## Sc4Co5RhSn4 (Pm)
hybrid DFT (HSE06) results
near-Fermi-level density of states (DOS, window half-width ≈ 0.4 eV): 0.401 states/eV per atom
mixing energy relative to Sc2Rh3Sn2 and Sc2Co3Sn2 in the R3m structure: 10.56 meV per atom

## Ta6NbWC4N4 (Fmm2)
DFT (PBEsol) results
ΔEf: -0.8 eV/atom

## ScSn2Ge (Cmcm)
LAK results
remark: doubtful: it includes the strain energy of another functional's geometry
ΔEf: -0.1 eV/atom

## Ga6SbAs5 (P31m), (10-10)-oriented surface, 18.2 Å thick layer
HSE06@PBE results
calculated direct band gap: 1.316 eV

## NbWGe2Si2 (C2/m), (100)-oriented surface, 8.1 Å thick layer
SevenNet-l3i5 (machine-learned potential) results
surface energy σ: 1.0 J/m^2

## ZrPd14Sn (P4/mmm), neutral O interstitial defect, 32-atom simulation cell
DFT (r2SCAN) results
near-Fermi-level density of states (DOS, window half-width ≈ 0.4 eV): 0.874 states/eV per atom

## In5AlP5As (Pm), neutral In vacancy (site 1 of 5), 24-atom cell, from the pure elements
rev-vdW-DF2 results
remark: doubtful: it includes the strain energy of another functional's geometry
ΔEf: 2.7 eV

## Au5Ag2 (P-1)
r2SCAN+D3(BJ)-ATM results
near-Fermi-level density of states (DOS, window half-width ≈ 0.4 eV): 0.259 states/eV per atom

## Cu4Hg2SnPbSe8 (Imm2)
DFT (PBEsol) results
atomic volume: 25 Å³/atom

## ordered MnGa0.25Al0.75 (Pmmm), neutral Al-on-Mn antisite (next to 6 Al, 2 Ga and 4 Mn), 32-atom cell, μi = μi(pure element)
PET-OMat-S (machine-learned potential) results
ΔEf: 0.6 eV

## Ti3Pd5 (P4/mmm), Mg substitutional on Pd (next to 5 Pd and 5 Ti), 1-in-20 replacement
PET-OMat-S (machine-learned potential) results
ΔE_sub: 0.5 eV

## MgYAu2Zn2 (P-3m1), (11-20)-oriented surface, 4.4 Å thick layer
DFT (LDA) results
remark: doubtful: it includes the strain energy of another functional's geometry
surface energy σ: 1.6 J/m^2

## BaSr2Au6, film with its surfaces parallel to the (10-10) planes, ~7 Å thick ({11-20} of the parent hexagonal lattice)
DFT (LDA) results
workfunction: 3.8 eV

## Ti2MoAl3 (Cmmm), (100)-oriented surface, 8.1 Å thick layer
DFT (r2SCAN) results
near-Fermi-level density of states (DOS, window half-width ≈ 0.2 eV): 0.558 states/eV per atom

## Co6AgCu7 (Amm2)
DFT (PBEsol) results
lattice parameter along the a axis: 4.099 Å
cell parameter along the b axis: 2.509 Å
length of lattice vector c: 30.91 Å

## Sr4Mg3Al (P4/mmm), neutral Sr-on-Mg antisite (8-fold site), 32-atom simulation cell
DFT (PBEsol) results
near-Fermi-level density of states (DOS, window half-width ≈ 0.4 eV): 0.804 states/eV per atom

## ordered InTe0.5S0.5 (Pmn2_1)
rMS-RPBEl results
remark: doubtful: the k-points may have missed a band edge, or a crossing of bands
electron effective mass m*: 0.25 mₑ

## Pt2NiSi4 (R-3m), neutral Pt-on-Si antisite (9-fold site), 28-atom cell
DFT (r2SCAN) results
near-Fermi-level density of states (DOS, window half-width ≈ 0.4 eV): 0.335 states/eV per atom

## V3Te2 (I4/mmm), ultrathin sheet, 3L
r2SCAN+D3(BJ) results
avg. NN distance rNN: 2.660 Å
geometric thickness (center to center of the outermost atoms): 23.30 Å
average layer-to-layer distance: 8.857 Å

## TaNb2VN4 (P-6m2), Cr substitutional on vanadium, 1-in-4 replacement
hybrid DFT (HSE06) results
near-Fermi-level density of states (DOS, window half-width ≈ 0.4 eV): 0.105 states/eV per atom

## Ba8Pt5 (Amm2), neutral Ba vacancy (4-fold site), 26-atom cell, Pt-rich
MS1 results
remark: doubtful: it includes the strain energy of another functional's geometry
ΔEf: 0.5 eV

## Ta4MoCr (P4/mmm), neutral Mo vacancy, 24-atom cell
DFT (PBEsol) results
near-Fermi-level density of states (DOS, window half-width ≈ 0.4 eV): 0.966 states/eV per atom

## TiIr2Ga (P4/mmm)
LDA (VWN) results
near-Fermi-level density of states (DOS, window half-width ≈ 0.4 eV): 0.569 states/eV per atom

## Ga2BN3 (Imm2), (100)-oriented surface, 4.4 Å thick layer
r2SCAN+rVV10 results
IP: 5.6 eV